{"compound": "tetragonal Ag2InScTi2", "space_group": "I4mm", "method": "optB88-vdW", "remark": "doubtful: it includes the strain energy of another functional's geometry", "energy of mixing from InSc3Ag2 and InTi3Ag2 in the P4/mmm structure [meV/atom]": 36.15}